{"compound": "U-Rh-Sn compound URh₂Sn", "space_group": "I4/mmm, No. 139", "method": "r²SCAN", "average volume per atom [Å³/atom]": 18.7}
{"compound": "cobalt gallium oxide (Co₂Ga₂O₅)", "space_group": "C2/m, No. 12", "method": "r2SCAN+U", "average volume per atom [Å³/atom]": 10.3}
{"compound": "rubidium gallium hydride (RbGaH₂)", "space_group": "Cmcm, No. 63", "method": "an optimally tuned hybrid (PBE-based)", "optimally tuned αSR [%]": 38.1, "spread Ω of the Wannier function used in the optimal tuning [Å²]": 5.14}
{"compound": "Ta-Co compound TaCo₃", "space_group": "R3̄m, No. 166", "method": "r²SCAN", "density ρ [g/cm3]": 12.54, "energy above the convex hull of competing phases [meV/atom]": 21, "cohesive energy Ec [eV per atom]": 5.62, "D(EF) [per eV per atom]": 0.75, "experimental value": "TaCo3 (α, Cu3Au type, Pm-3m): density 12.25 g/cm³ (X-ray density, metastable phase, X-ray diffraction)"}
{"compound": "Ir₂SbAsTe₂", "space_group": "Pc, No. 7", "method": "r²SCAN", "shear modulus [GPa]": 92.5, "E-modulus [GPa]": 227}
{"compound": "double perovskite La₂NiMoO₆", "method": "r²SCAN", "computed minimum direct energy gap [eV]": 0.31}
{"compound": "NbNiB", "space_group": "P-62m", "method": "r²SCAN", "density ρ [g/cm3]": 8.18, "cohesive energy Ec [eV per atom]": 6.31, "D(EF) [per eV per atom]": 0.31}
{"compound": "francium silver tantalum sulfide (Fr₂AgTaS₄)", "space_group": "C2, No. 5", "method": "r2SCAN+rVV10", "average volume per atom [Å³/atom]": 32.8}
{"compound": "Ru-Be compound RuBe₃", "space_group": "P6₃/mmc, No. 194", "method": "r²SCAN", "average volume per atom [Å³/atom]": 9.3}
{"compound": "titanium vanadium chloride (TiVCl₄)", "space_group": "P2/c, No. 13", "system": "transition: Néel", "method": "r2SCAN+U+rVV10 fit to orders", "θCW (fit to energies of magnetic configurations) [K]": -579}
{"compound": "FeSi(PO₄)₂", "space_group": "C2/m, No. 12", "method": "r2SCAN+U", "average volume per atom [Å³/atom]": 10.3}
{"compound": "zinc manganese oxide (ZnMn₃O₄)", "space_group": "P3m1, No. 156", "method": "r2SCAN+U", "maximum atomic magnetic moment μ_max [Bohr magnetons]": 4.00, "magnetization [T]": 0.00, "energy by which FM order is favored over the best competing order [meV per magnetic atom]": -135}